First-principles data

We ran transition-state theory on r2SCAN+rVV10 (no better than guessing on published processes) on the initial uptake of HfCl4 after the inhibitor ethanol (100 Pa; a layer with a one-molecule gap in each cell wherever it stays) on Mo(110) (clean) vs. a-SiO2 (4.1 OH nm⁻²) (precursor supplied at 10 Pa) (remark: this method missed its lab check on sticking probabilities; first steps on ideal surfaces, not a film's selectivity; one patch of a glass that a learned potential made; the limits are for a further step that takes 1 s or no time; the slab has a lower form; this approach missed its lab check on selectivity; uptake on Mo(110) is rough) and found that its lower limit of log10 of the uptake-rate ratio Mo(110)/SiO2 at 250 °C is -8.8, its lower limit of log10 of the uptake-rate ratio Mo(110)/SiO2 at 350 °C is -10.1, its upper bound on log10 of the uptake-rate ratio, Mo(110) to SiO2, at 250 °C is -5.9 and its upper bound on log10 of the uptake-rate ratio, Mo(110) to SiO2, at 350 °C is -5.5.